| crystal | space group | system | functional | remark | result |
|---|---|---|---|---|---|
| ScPt2In | - | (110) slab, ca. 9 Å thick | LDA | - | density of states within about 0.2 eV of the Fermi level 0.414 states/eV per atom |
| IrCu8 (100) | #139 | d_slab = 7.6 Å | GGA-PBEsol | - | surface energy 1.89 J/m2 |
| Co4Pd4PtNi4 | #87 | - | EAM (force field) | - | volume 12.6 Å³/atom |
| ordered In0.5Ga0.25Al0.25As | #115 | neutral In vacancy defect (Vac_In), 32-atom supercell, referenced to the pure elements | LDA | doubtful: it includes the strain energy of another functional's geometry | defect formation energy 3.52 eV |